compound; space group; functional; result
Ca2VP3O11; P2_1/c; r2SCAN+U shifted to the HSE06 gap; "refractive index at 589 nm (at 4° from a) 1.69; refractive index at 589 nm (along b) 1.71; refractive index at 589 nm (nearly perpendicular to the ab plane) 1.73"
HfCu2TeSe2; C2/m; r2SCAN shifted to the HSE06 gap; "refractive index at 589 nm (at 19° from a) 3.68; refractive index at 589 nm (along b) 3.74; refractive index at 589 nm (at 12° from c) 4.22"
MoErO4Br; P-1; r2SCAN shifted to the HSE06 gap; "refractive index at 589 nm (at 14° from b) 2.01; refractive index at 589 nm (at 19° from a) 2.10; refractive index at 589 nm (perpendicular to the ab plane) 2.14"
CeBaNa2Se4; P2/m; r2SCAN+rVV10 shifted to the HSE06 gap; "refractive index at 589 nm (at 46° from a) 2.69; refractive index at 589 nm (along b) 2.89; refractive index at 589 nm (at 25° from c) 3.40"